[r²SCAN] intermetallic Mg2RhIn (space group P4/mmm): unscreened plasma energy of the conduction electrons = 6.66 eV, smallest principal value of unscreened ħω_p = 6.26 eV, lowest plasmon excitation energy = 12.18 eV, LSPR quality factor −ε′/ε″ (λ = 633 nm) = 0.86, total solar absorptance of an opaque surface = 28 %, daylight transmittance of a 10 nm film = 28 %
[r²SCAN] Y5ZnSi2 (yttrium zinc silicide) (space group I4/mcm): unscreened plasma energy of the conduction electrons = 1.86 eV, smallest principal value of unscreened ħω_p = 1.43 eV, lowest plasmon excitation energy = 13.79 eV, LSPR quality factor −ε′/ε″ (λ = 633 nm) = 0.16, total solar absorptance of an opaque surface = 46 %, daylight transmittance of a 10 nm film = 39 %
[r²SCAN] intermetallic La4Zn2Ga (space group R-3m): unscreened plasma energy of the conduction electrons = 2.68 eV, smallest principal value of unscreened ħω_p = 2.51 eV, lowest plasmon excitation energy = 11.74 eV, LSPR quality factor −ε′/ε″ (λ = 633 nm) = 0.31, total solar absorptance of an opaque surface = 38 %, daylight transmittance of a 10 nm film = 24 %
[r²SCAN] intermetallic SrMgAu10 (space group Pmmm): unscreened plasma energy of the conduction electrons = 5.38 eV, smallest principal value of unscreened ħω_p = 4.47 eV, LSPR quality factor −ε′/ε″ (λ = 633 nm) = 0.69, total solar absorptance of an opaque surface = 31 %, daylight transmittance of a 10 nm film = 38 %, spectral width of the hyperbolic regime = 0.00 eV